Calculated properties

| crystal | symmetry | system | theory | remark | work function [eV] |
|---|---|---|---|---|---|
| Nb2CuSi2 (100) | Immm | 5.5-Å-thick slab | DFT (r2SCAN) | - | 4.5 |
| LaTi2Ga4 | - | (100)-oriented slab, thickness: approx. 14 Å, indexing: ordered cell, substitution: In for outermost Ga | AM05 | - | 3.8 |
| Sc3PdNi2 | P4/mmm | (101) surface, 12.0 Å film | DFT-PBEsol | - | 3.6 |
| Fe6PtPdNi2 | P4mm | (110) surface, 5.6 Å film | AM05 | - | 4.4 |
| Mn3Sb | - | (111)-oriented slab, ~9 Å thick, outermost Mn replaced by Rh | hybrid DFT (HSE06) | doubtful | 4.6 |
| TaV5W4 (101) | P4/mmm | 9.0-Å-thick slab | EV93 | - | 3.5 |
| Hf3S3Se2Te | - | neutral V(S) in a sheet, supercell of 36 atoms | DFT-PBEsol | doubtful | 4.7 |
| IrNi4 (110) | I4/m | 11.9-Å-thick slab | DFT (r2SCAN) | doubtful | 4.4 |
| D019 Fe3Ga (10-10) | - | 4.4-Å-thick slab | DFT (r2SCAN) | - | 4.7 |
| RhNi2Te6 (11-20) | P-31m | 6.7-Å-thick slab | r2SCAN+rVV10 | - | 5.1 |
| CoNiSi | Pnma | (110) surface, 7.3 Å film | HSE03 | doubtful | 4.6 |
| BaIrGa2 (10-10) | P6_3/mmc | 11.1-Å-thick slab | hybrid DFT (HSE06) | - | 3.1 |
| RuSn4 (010) | Ccce | 11.8-Å-thick slab | optB86b-vdW | - | 4.1 |
| MnPd4 (110) | I4/m | 4.3-Å-thick slab | r2SCAN+SOC | not the ground state | 4.7 |
| Ni6SiS2 | I4mm | (100) surface, 6.9 Å film | r2SCAN+rVV10 | - | 4.8 |
| Hf2PSe2 | R-3m | two-dimensional (2D) nanosheet, 2L | r2SCAN+D3(BJ) | doubtful | 5.2 |